Computed values

When MgCd2HgS4 in Amm2, No. 38 is calculated with HSE03, the calculated band gap is 1.68 eV.
We ran HSE06 on ω-Zr in P6/mmm (remark: without LO-TO splitting) and found that its highest zone-center phonon frequency is 166 cm⁻¹.